Within r2SCAN+rVV10 and r2SCAN, wurtz-kesterite Ag2CdSnS4 is found to have an elastic constant (C44) of 10.9 GPa, an elastic constant (C55) of 11.5 GPa, an elastic constant (C66) of 10.4 GPa, an elastic constant (C15) of -0.6 GPa, an elastic constant (C25) of -0.4 GPa and an elastic constant (C35) of -0.5 GPa.
BaAgAuGeS4 (C2) was studied in r2SCAN+rVV10 and r2SCAN, where its elastic constant (C11) equals 86.6 GPa, its elastic constant (C12) equals 29.3 GPa, its elastic constant (C13) equals 37.6 GPa, its elastic constant (C22) equals 53.7 GPa, its elastic constant (C23) equals 28.1 GPa and its elastic constant (C33) equals 73.2 GPa.
La3AgSiSe7 (#173) was studied in r²SCAN, where its elastic constant (C11) equals 93.6 GPa, its elastic constant (C12) equals 32.5 GPa, its elastic constant (C13) equals 39.7 GPa, its elastic constant (C33) equals 97.4 GPa and its elastic constant (C44) equals 28.2 GPa.
Rb2TiSi6O15 (#9) was studied in r²SCAN, where its elastic constant (C44) equals 38.2 GPa, its elastic constant (C55) equals 32.5 GPa, its elastic constant (C66) equals 44.5 GPa, its elastic constant (C15) equals 3.7 GPa, its elastic constant (C25) equals -0.2 GPa and its elastic constant (C35) equals 15.0 GPa.
Within r2SCAN+rVV10 and r2SCAN, ZnBeTe2 (Pmn21) is found to have an elastic constant (C44) of 42.1 GPa, an elastic constant (C55) of 41.5 GPa and an elastic constant (C66) of 22.0 GPa.
InGaTe3 (#9) was studied in r2SCAN+rVV10 and r2SCAN, where its elastic constant (C44) equals 10.4 GPa, its elastic constant (C55) equals 17.1 GPa, its elastic constant (C66) equals 17.2 GPa, its elastic constant (C15) equals 7.5 GPa, its elastic constant (C25) equals -4.9 GPa and its elastic constant (C35) equals 3.6 GPa.
Within r2SCAN+rVV10 and r2SCAN, Ag2ZnSnTeS3 (#8) is found to have an elastic constant (C46) of -0.8 GPa.
Within r2SCAN+rVV10 and HSE06, KCeSiS4 (#4) is found to have an elastic constant (C44) of 11.3 GPa, an elastic constant (C55) of 15.3 GPa, an elastic constant (C66) of 14.8 GPa, an elastic constant (C15) of -10.7 GPa, an elastic constant (C25) of 1.0 GPa and an elastic constant (C35) of 0.3 GPa.
Within r²SCAN, SrCu2SiS4 (I-42m) is found to have an elastic constant (C11) of 112 GPa, an elastic constant (C12) of 72.4 GPa, an elastic constant (C13) of 55.6 GPa, an elastic constant (C33) of 58.6 GPa, an elastic constant (C44) of 29.9 GPa and an elastic constant (C66) of 35.7 GPa.
B8O (#8) was studied in r²SCAN, where its elastic constant (C11) equals 487 GPa, its elastic constant (C12) equals 74.4 GPa, its elastic constant (C13) equals 51.6 GPa, its elastic constant (C22) equals 520 GPa, its elastic constant (C23) equals 88.0 GPa and its elastic constant (C33) equals 515 GPa.
Within r²SCAN, ZrRhAs (#216) is found to have an elastic constant (C11) of 227 GPa, an elastic constant (C12) of 127 GPa and an elastic constant (C44) of 74.4 GPa.
CuAl5Te8 (#5) was studied in r2SCAN+rVV10 and r2SCAN, where its elastic constant (C46) equals 0.0 GPa.
MgZn2O3 (#44) was studied in r²SCAN, where its elastic constant (C44) equals 71.9 GPa, its elastic constant (C55) equals 72.4 GPa and its elastic constant (C66) equals 21.1 GPa.
Within r²SCAN, CaAl2SiO6 (#5) is found to have an elastic constant (C46) of 17.1 GPa.
GaAlS3 (#36) was studied in r2SCAN+rVV10 and r2SCAN, where its elastic constant (C44) equals 7.3 GPa, its elastic constant (C55) equals 45.6 GPa and its elastic constant (C66) equals 16.8 GPa.
Within r²SCAN, CaNbO2N (#26) is found to have an elastic constant (C11) of 331 GPa, an elastic constant (C12) of 94.7 GPa, an elastic constant (C13) of 88.6 GPa, an elastic constant (C22) of 262 GPa, an elastic constant (C23) of 71.3 GPa and an elastic constant (C33) of 226 GPa.
Within r²SCAN, CdGa4P4S (#160) is found to have an elastic constant (C11) of 151 GPa, an elastic constant (C12) of 47.3 GPa, an elastic constant (C13) of 41.2 GPa, an elastic constant (C33) of 173 GPa, an elastic constant (C44) of 38.3 GPa and an elastic constant (C14) of -12.4 GPa.
Gd(NO3)(OH)2 (#4) was studied in r2SCAN+rVV10 and HSE06, where its elastic constant (C11) equals 91.4 GPa, its elastic constant (C12) equals 48.6 GPa, its elastic constant (C13) equals 22.2 GPa, its elastic constant (C22) equals 129 GPa, its elastic constant (C23) equals 43.1 GPa and its elastic constant (C33) equals 110 GPa.
Within r2SCAN+rVV10 and r2SCAN, CuMgInTe3 (#8) is found to have an elastic constant (C46) of -4.5 GPa.
Within r²SCAN, Cu2SiSe2S (#36) is found to have an elastic constant (C44) of 27.0 GPa, an elastic constant (C55) of 30.2 GPa and an elastic constant (C66) of 33.1 GPa.
Within r²SCAN, Ta9VO25 (#82) is found to have an elastic constant (C16) of -67.2 GPa.
ZnAl2Se2S2 (C2) was studied in r²SCAN, where its elastic constant (C46) equals 0.0 GPa.
Within r²SCAN, PbRe2O8 (#157) is found to have an elastic constant (C11) of 66.1 GPa, an elastic constant (C12) of 35.3 GPa, an elastic constant (C13) of 13.3 GPa, an elastic constant (C33) of 24.9 GPa, an elastic constant (C44) of 12.9 GPa and an elastic constant (C15) of 5.0 GPa.
Within r2SCAN and HSE06, IrF4 (#43) is found to have an elastic constant (C44) of 19.4 GPa, an elastic constant (C55) of 10.9 GPa and an elastic constant (C66) of 43.0 GPa.
Within r²SCAN, Mg4CdS5 (#156) is found to have an elastic constant (C11) of 88.5 GPa, an elastic constant (C12) of 49.9 GPa, an elastic constant (C13) of 43.0 GPa, an elastic constant (C33) of 89.6 GPa, an elastic constant (C44) of 18.4 GPa and an elastic constant (C14) of -0.1 GPa.
Zn3(BO3)(PO4) (Cm) was studied in r²SCAN, where its elastic constant (C44) equals 29.7 GPa, its elastic constant (C55) equals 47.1 GPa, its elastic constant (C66) equals 24.8 GPa, its elastic constant (C15) equals 10.4 GPa, its elastic constant (C25) equals 8.1 GPa and its elastic constant (C35) equals -14.6 GPa.
HfVSi2O7 (#5) was studied in r2SCAN+U and HSE06, where its elastic constant (C44) equals 105 GPa, its elastic constant (C55) equals 99.6 GPa, its elastic constant (C66) equals 70.9 GPa, its elastic constant (C15) equals -13.5 GPa, its elastic constant (C25) equals 37.7 GPa and its elastic constant (C35) equals 17.3 GPa.
Within r²SCAN, Ag2CuAsS4 (#82) is found to have an elastic constant (C11) of 83.9 GPa, an elastic constant (C12) of 60.4 GPa, an elastic constant (C13) of 57.5 GPa, an elastic constant (C33) of 73.5 GPa, an elastic constant (C44) of 16.6 GPa and an elastic constant (C66) of 26.8 GPa.
Within r2SCAN+U and HSE06, RbVO(PO4) (#19) is found to have an elastic constant (C11) of 72.7 GPa, an elastic constant (C12) of 19.0 GPa, an elastic constant (C13) of 21.2 GPa, an elastic constant (C22) of 50.7 GPa, an elastic constant (C23) of 39.3 GPa and an elastic constant (C33) of 60.1 GPa.
Within r²SCAN, MgHgS2 (#8) is found to have an elastic constant (C46) of 6.2 GPa.
La3GaO6 (#36) was studied in r²SCAN, where its elastic constant (C44) equals 46.9 GPa, its elastic constant (C55) equals 40.6 GPa and its elastic constant (C66) equals 34.5 GPa.
Mg2ZnO3 (#9) was studied in r²SCAN, where its elastic constant (C11) equals 219 GPa, its elastic constant (C12) equals 99.8 GPa, its elastic constant (C13) equals 80.5 GPa, its elastic constant (C22) equals 219 GPa, its elastic constant (C23) equals 80.0 GPa and its elastic constant (C33) equals 240 GPa.